First-principles data

When CsMgF3 (space group Pm-3m) (+2.4% biaxial strain in the (001) plane) is calculated with PBEsol, the lowest zone-center optical phonon frequency (negative if imaginary) is 140.7 cm-1, the mean electronic dielectric constant ε_∞ is 2.468, the mean long-wavelength refractive index is 1.571 and the birefringence n_∥ − n_⊥ relative to the optic axis is 0.000.